Calculated properties

Formula & Space group & Theory & Result & experiment \\
\hline
barium zinc oxysulfide (BaZnOS) & Cmcm & r2SCAN+rVV10 & density ρ 5.42 g cm⁻³; energy relative to competing phases -39 meV atom⁻¹; cohesive energy 4.55 eV/atom & - \\
ZnNi$_{3}$La$_{4}$ & Pmm2 & DFT-r2SCAN & density ρ 6.90 g cm⁻³; energy relative to competing phases 21 meV atom⁻¹; cohesive energy 4.16 eV/atom; electronic DOS g(E$_{F}$) 0.90 per eV per atom & - \\
Ir$_{2}$CoCr & Pmm2 & DFT-r2SCAN & density ρ 15.82 g cm⁻³; energy relative to competing phases 113 meV atom⁻¹; cohesive energy 5.69 eV/atom; electronic DOS g(E$_{F}$) 0.73 per eV per atom & - \\
ZnNi$_{3}$Y$_{4}$ & Pmm2 & DFT-r2SCAN & density ρ 5.96 g cm⁻³; energy relative to competing phases 16 meV atom⁻¹; cohesive energy 4.35 eV/atom; electronic DOS g(E$_{F}$) 0.68 per eV per atom & - \\
CaScSb & P4/nmm & DFT-r2SCAN & density ρ 4.19 g cm⁻³; energy relative to competing phases 38 meV atom⁻¹; cohesive energy 3.85 eV/atom; electronic DOS g(E$_{F}$) 0.225 per eV per atom & - \\
GaTi$_{5}$Sb$_{2}$ & I4/mcm & DFT-r2SCAN & density ρ 6.51 g cm⁻³; energy relative to competing phases -43 meV atom⁻¹; cohesive energy 4.54 eV/atom; electronic DOS g(E$_{F}$) 0.65 per eV per atom & - \\
Al$_{2}$CoY & Cmcm & DFT-r2SCAN & density ρ 4.75 g cm⁻³; energy relative to competing phases 15 meV atom⁻¹; cohesive energy 4.50 eV/atom; electronic DOS g(E$_{F}$) 0.74 per eV per atom & - \\
Ti2NbC & C2/m & DFT-r2SCAN & density ρ 5.83 g cm⁻³; energy relative to competing phases 80 meV atom⁻¹; cohesive energy 6.34 eV/atom; electronic DOS g(E$_{F}$) 0.82 per eV per atom & - \\
Ni$_{5}$Sc & F$\bar{4}$3m & DFT-r2SCAN & density ρ 7.69 g cm⁻³; energy relative to competing phases 41 meV atom⁻¹; cohesive energy 4.78 eV/atom; electronic DOS g(E$_{F}$) 1.06 per eV per atom & - \\
V3MoO6 & R3 & DFT-r2SCAN & density ρ 5.57 g cm⁻³; energy relative to competing phases 35 meV atom⁻¹; cohesive energy 6.10 eV/atom & - \\
GaSr$_{2}$LiAs$_{2}$F$_{2}$ & P$\bar{4}$m2 & DFT-r2SCAN & density ρ 4.76 g cm⁻³; energy relative to competing phases -33 meV atom⁻¹; cohesive energy 4.15 eV/atom & - \\
Zr6Ni2N & C2/m & DFT-r2SCAN & density ρ 6.96 g cm⁻³; energy relative to competing phases 11 meV atom⁻¹; cohesive energy 6.03 eV/atom; electronic DOS g(E$_{F}$) 0.72 per eV per atom & - \\
Ni$_{11}$Zr$_{9}$ & I4/m & DFT-r2SCAN & density ρ 7.68 g cm⁻³; energy relative to competing phases 89 meV atom⁻¹; cohesive energy 5.48 eV/atom; electronic DOS g(E$_{F}$) 0.58 per eV per atom & - \\
antifluorite magnesium methanide & - & DFT-r2SCAN & density ρ 2.53 g cm⁻³; energy relative to competing phases 161 meV atom⁻¹; cohesive energy 3.52 eV/atom & density 2.503 g/cm³ (cubic) \\
SnAg$_{2}$TeSe$_{2}$ & Cmc2$_{1}$ & r2SCAN+rVV10 & density ρ 5.87 g cm⁻³; energy relative to competing phases 59 meV atom⁻¹; cohesive energy 3.13 eV/atom & - \\
Cr$_{2}$B$_{3}$ & Cmcm & DFT-r2SCAN & density ρ 5.69 g cm⁻³; energy relative to competing phases 12 meV atom⁻¹; cohesive energy 5.48 eV/atom; electronic DOS g(E$_{F}$) 0.44 per eV per atom & density 5.6 g/cm³ (theoretical density) \\
Zr$_{2}$K$_{2}$O$_{5}$ & Pnna & r2SCAN+U & density ρ 4.10 g cm⁻³; energy relative to competing phases 13 meV atom⁻¹ & density 4.08 g/cm³ (β, single crystal, X-ray density) \\
orthorhombic CaZrO3 & Pnma & DFT-r2SCAN & density ρ 4.62 g cm⁻³; energy relative to competing phases -20 meV atom⁻¹; cohesive energy 6.84 eV/atom & density 4.621 g/cm³ (perovskite type, X-ray cell volume) \\
BiS2 & C2/m & rev-vdW-DF2 & density ρ 6.30 g cm⁻³; energy relative to competing phases 5 meV atom⁻¹ & - \\
Ni$_{2}$Mn & Cmmm & DFT-r2SCAN & density ρ 8.30 g cm⁻³; energy relative to competing phases 39 meV atom⁻¹; cohesive energy 4.37 eV/atom; electronic DOS g(E$_{F}$) 0.54 per eV per atom & - \\
KSbB$_{2}$O$_{6}$ & Cc & DFT-r2SCAN & density ρ 3.75 g cm⁻³; energy relative to competing phases -7 meV atom⁻¹; cohesive energy 5.50 eV/atom & - \\
Al$_{2}$AgLiSe$_{4}$ & I$\bar{4}$ & DFT-r2SCAN & density ρ 4.21 g cm⁻³; energy relative to competing phases -2 meV atom⁻¹; cohesive energy 3.72 eV/atom & - \\
α-Cu3V2O8 & P-1 & r2SCAN+U & density ρ 4.50 g cm⁻³; energy relative to competing phases 6 meV atom⁻¹ & density 4.5 g/cm³ (mcbirneyite, calculated from X-ray cell) \\
KCu4Sb2 & R-3m & DFT-r2SCAN & density ρ 6.17 g cm⁻³; energy relative to competing phases 6 meV atom⁻¹; cohesive energy 3.24 eV/atom; electronic DOS g(E$_{F}$) 0.24 per eV per atom & - \\